Calculated properties

[r2SCAN on HSE06 geometries] diamond-cubic Ge, Cu_Ge center, at the measured lattice, charge 0, spin 1/2, about Cs symmetry, nucleus: Cu with 4 Ge at 2.30 to 2.38 Å, part of the defect and with the most spin (remark: transition-metal guests' couplings missed their lab check; probably depends on the cell's size; sensitive to the k-mesh; rough, as it's sensitive to the k-mesh; the orbital term is left out, and may be large): ⁶³Cu anisotropic hyperfine constant b (A∥ = a + 2b) = 35.6 MHz
[DD-PBE0 on HSE06 geometries] alpha-Al2O3 in R-3c, N on O's site next to interstitial Cu, charge +3, spin 3/2, about C1 symmetry, nucleus: Cu with 5 O at 1.91 to 1.98 Å, 1 N at 1.93 Å and 1 Al at 2.28 Å, part of the defect, 1.93 Å from the atom with the most spin (remark: transition-metal guests' couplings missed their lab check; the orbital term is left out, and may be large): ⁶³Cu anisotropic hyperfine constant b (A∥ = a + 2b) = -21.0 MHz